Calculations on orthorhombic Hf3TaCN3 (Pmmm) with hybrid DFT (HSE06) yield a V/N of 11.5 Å3/atom.
Calculations on BeAg2GeS4 (I-4) with DFT (PBEsol) yield a directionally averaged hole effective mass (harmonic mean) of 0.497 m_e, a polycrystalline shear modulus in the Voigt-Reuss-Hill approximation of 24.01 GPa, a VRH Young's modulus of 65.15 GPa, an elastic stiffness c11 of 102.8 GPa and an elastic stiffness c12 of 68.39 GPa.
Calculations on Al3AsSb2 (Imm2) with WC (remark: doubtful: it includes the strain energy of another functional's geometry) yield an E_f of -0.23 eV atom⁻¹.
With DFT (r2SCAN), we obtain for OsPSb (Pmn21) (remark: without LO-TO splitting) an ω_max(Γ) of 450 1/cm.
Calculations on Na2LaO6I (R-3) (+2% biaxial strain in the (11-20) plane) with hybrid DFT (HSE06) yield a theoretical energy gap of 4.19 eV.
With DFT (PBEsol), we obtain for Cu2Al2S2TeSe (P1) (remark: doubtful) an average high-frequency dielectric constant of 8.255 and an orientationally averaged refractive index in the long-wavelength limit of 2.873.
Calculations on monoclinic Zr6ScGa2P3 (C2/m) with DFT (r2SCAN) (remark: without LO-TO splitting) yield an ω_max(Γ) of 420 1/cm.
With SOGGA, we obtain for tetragonal In2Sn2BiSb (P-4m2) (remark: doubtful: the cell and its end members may not have kept one structure) an excess enthalpy over a mechanical mixture of F-43m InSnBi and F-43m InSnSb of -0.587 meV/atom.
Calculations on tetragonal LaRu2SiAs (I4mm) (at 6 GPa) with PET-MAD-S 1.6 (machine-learned potential) yield a lowest optical-branch frequency at the BZ center (negative for an imaginary mode) of 110.0 1/cm.
Calculations on trigonal KNaZn2P2 (P-3m1) with DFT-LDA yield a V/N of 20.6 Å3/atom.
Calculations on HfTi2N2 (Immm) with HISS+SOC yield a density of electronic states g(E) within roughly 0.2 eV on either side of the Fermi level of 0.260 states/eV per atom.
Calculations on Ti2Co3Al (R-3m) with hybrid DFT (HSE06) yield an incompressibility of 189 GPa.
With rVV10, we obtain for hexagonal W2TiMoTe8 (P-6m2) an incompressibility of 38 GPa.
Calculations on tetragonal Mn3FeNi2 (P4/mmm) with hybrid DFT (HSE06) (remark: doubtful: it relaxed to a cell whose proportions differ from the given one's by over 8%) yield a density of electronic states g(E) within roughly 0.4 eV on either side of the Fermi level of 0.262 states/eV per atom, an electron spin polarization in an energy window around EF of -3.27 % and a maximum site-projected spin moment of 4.028 μ_B.
With r2SCAN+SOC, we obtain for cubic MnCo (Pm-3m) a magnetic moment of 2.04 μB/atom.
With MACE-MPA-0 (machine-learned potential), we obtain for L10 MnRh (remark: without LO-TO splitting) an ω_max(Γ) of 197 1/cm.
With DFT (PBEsol), we obtain for rhombohedral NaBiS2 (R-3m) a V/N of 23.5 Å3/atom.
Calculations on monoclinic AlGa3S2Se4 (Cm) with DFT (PBEsol) yield a theoretical energy gap of 1.81 eV.
Calculations on trigonal Li2SrO2 (P-3m1) with DFT (PBEsol) yield an elastic Debye temperature θD of 550.9 K.
With DFT (r2SCAN), we obtain for Mg2Cd2Te3S (Cm) a V/N of 31.4 Å3/atom.
With AM05, we obtain for cubic Mg7In (Fm-3m) (remark: without LO-TO splitting) an ω_max(Γ) of 272 1/cm.
Calculations on tetragonal AgCuMnSiTe4 (I-4) with PET-OMat-S (machine-learned potential) yield an E_f of -0.09 eV atom⁻¹.
With DFT (PBEsol), we obtain for trigonal CaAg2Te2 (P-3m1) a directionally averaged hole effective mass (harmonic mean) of 0.212 m_e, a polycrystalline shear modulus in the Voigt-Reuss-Hill approximation of 15.03 GPa, a VRH Young's modulus of 41.04 GPa, an elastic stiffness c11 of 76.59 GPa and an elastic stiffness c12 of 40.96 GPa.
With DFT (PBEsol), we obtain for Ba2CaO3 (Immm) a V/N of 18.2 Å3/atom.